DFT results

formula & symmetry & case & theory & result \\
\hline
FePtSi4 & R-3m & neutral Pt vacancy, 24-atom cell & PBEsol & mean outward relaxation of the nearest neighbours around the defect -0.044 angstrom; largest displacement of a host atom 0.101 angstrom \\
ordered MoS$_{0.75}$SeTe$_{0.25}$ & Cm, #8 & neutral Se-site vacancy (V$_{\mathrm{Se}}$) (site 4 of 4), 24-atom supercell & PBE+D3(BJ) & mean outward relaxation of the nearest neighbours around the defect -0.038 angstrom; largest displacement of a host atom 0.048 angstrom \\
NiTiSi$_4$(11$\bar{2}$0) surface & R$\bar{3}$m, #166 & film thickness 3.7 Å & PBE & E$_{vac}$ − E$_F$ 4.31 eV \\
MgCdZnO3 & P21/m & neutral O interstitial, 24-atom cell, from the pure elements & SevenNet-l3i5+D3(BJ) (machine-learned potential) & E$_f$ 1.71 eV \\